Simulation summary

According to r²SCAN+rVV10, ordered BaTe0.5Se0.375S0.125 (R-3m, No. 166) (at a temperature of 300 K) has a κ_ph ∥ a of 3.4 W m-1 K-1, a κ_L,b of 3.4 W m-1 K-1 and a lattice thermal conductivity along the c axis of 4.5 W m-1 K-1.
According to r²SCAN + spin-orbit coupling, free holes in La(SeO3)F (P21/m, No. 11) has a Seebeck coefficient at room temperature and a carrier concentration of 1e+18 cm⁻³ of 641 μV/K, a Seebeck coefficient at room temperature and a carrier concentration of 1e+19 cm⁻³ of 443 μV/K, a Seebeck coefficient at room temperature and a carrier concentration of 1e+20 cm⁻³ of 249 μV/K and a Seebeck coefficient at room temperature and a carrier concentration of 1e+21 cm⁻³ of 91 μV/K.
At the r²SCAN+rVV10 and r²SCAN level, ordered CuIn0.5Al0.5Te2 (I-4, No. 82) (remark: signs depend on the cell's orientation) shows a piezoelectric charge constant (d14) of 0.2 pC/N, a piezoelectric charge constant (d15) of 0.3 pC/N, a piezoelectric charge constant (d31) of -0.2 pC/N and a piezoelectric charge constant (d36) of 1.5 pC/N.
At the r²SCAN + spin-orbit coupling level, conduction electrons in tin(II) sulfate (Pnma, No. 62) shows a Seebeck coefficient at 600 K and a carrier concentration of 1e+18 cm⁻³ of -653 μV/K, a Seebeck coefficient at 600 K and a carrier concentration of 1e+19 cm⁻³ of -455 μV/K, a Seebeck coefficient at 600 K and a carrier concentration of 1e+20 cm⁻³ of -262 μV/K and a Seebeck coefficient at 600 K and a carrier concentration of 1e+21 cm⁻³ of -108 μV/K.
At the DFT-r2SCAN level, Cu3TaTeS3 (R3m, No. 160) shows a phonon free energy F_ph(50 K) of 34 meV/atom, a phonon free energy F_ph(100 K) of 30 meV/atom, a phonon free energy F_ph(200 K) of 10 meV/atom, a phonon free energy F_ph(298 K) of -19 meV/atom, a phonon free energy F_ph(600 K) of -153 meV/atom and a phonon free energy F_ph(1000 K) of -388 meV/atom.
According to DFT-r2SCAN, CaFe2Si2 (I4/mmm) has an rms displacement of Ca along c at 298 K of 0.083 angstrom, a u_rms,⊥c(Ca, 298 K) of 0.076 angstrom, an rms displacement of Fe along c at 298 K of 0.068 angstrom, a u_rms,⊥c(Fe, 298 K) of 0.075 angstrom, an rms displacement of Si along c at 298 K of 0.076 angstrom and a u_rms,⊥c(Si, 298 K) of 0.074 angstrom.
According to r²SCAN + spin-orbit coupling, conduction electrons in Sr3(BO3)As (P63/mmc, No. 194) has a Seebeck coefficient at 900 K and a carrier concentration of 1e+18 cm⁻³ of -630 μV/K, a Seebeck coefficient at 900 K and a carrier concentration of 1e+19 cm⁻³ of -436 μV/K, a Seebeck coefficient at 900 K and a carrier concentration of 1e+20 cm⁻³ of -270 μV/K and a Seebeck coefficient at 900 K and a carrier concentration of 1e+21 cm⁻³ of -153 μV/K.
At the r²SCAN+rVV10 level, ordered Sr0.5Ca0.5Te0.5Se0.5 (R3m, No. 160) (remark: without LO-TO splitting) shows a maximum zone-center phonon frequency (no LO-TO splitting) of 211 cm⁻¹.